First-principles data

| Formula | Space group | System | Method | Remark | Result |
|---|---|---|---|---|---|
| tetragonal LaTi2Ga2 | I4/mmm | - | PBEsol+DMFT | - | largest lasting magnetic moment of any d shell in the paramagnetic regime 0.544 μ_B; largest instantaneous d-electron local moment 1.714 μ_B; quasiparticle mass enhancement factor m*/mb 1.434 |
| Sn2TiS3Se3 | P3m1 | at 2 GPa | PBEsol+DMFT | - | largest lasting magnetic moment of any d shell in the paramagnetic regime 0.031 μ_B; largest instantaneous d-electron local moment 1.438 μ_B |
| monoclinic TiHfTaGe6 | P2 | - | PBEsol+DMFT | - | largest lasting magnetic moment of any d shell in the paramagnetic regime 0.093 μ_B; largest instantaneous d-electron local moment 1.627 μ_B; quasiparticle mass enhancement factor m*/mb 1.048 |
| tetragonal Na2MoOBr5 | I4mm | - | PBEsol+DMFT | not the ground state | largest lasting magnetic moment of any d shell in the paramagnetic regime 0.965 μ_B; largest instantaneous d-electron local moment 1.776 μ_B |